## CrFeIr2 (space group Pmmm, No. 47), +3% (001) biaxial strain, out-of-plane dimension fixed
HISS results
computed energy band gap: 0.00 eV

## TaW6Mo (space group P4/mmm)
HSE06 results
average DOS within approximately ±0.2 eV of the Fermi level: 0.303 states/eV per atom

## PbHgS2 (space group P3m1, No. 156)
PET-MAD-S 1.6 (machine-learned potential) results
remark: without LO-TO splitting
highest phonon wavenumber at q = 0 (without LO–TO splitting): 263 cm^-1

## Al4NBi3 (space group Amm2, No. 38), 4 GPa
LDA results
average DOS within approximately ±0.2 eV of the Fermi level: 0.407 states/eV per atom

## Fr2PdF5 (space group P4/mmm, No. 123)
MS-B86bl results
remark: doubtful: it includes the strain energy of another functional's geometry
E_f: -2.01 eV atom⁻¹

## MgZnC (space group F-43m, No. 216)
mBJ results
median optical transition energy: 5.197 eV

## ordered Hf0.5Ti1.5CoAu (space group Cm, No. 8), 5 GPa
r2SCAN results
computed energy band gap: 0.00 eV

## anatase titanium dioxide, ε = -1.5% along [100], all other strain components zero
PBEsol results
remark: doubtful: two programs disagree under PBEsol
optical reflectance for 589 nm light: 21.80 %
extinction coefficient κ (λ = 193 nm): 0.822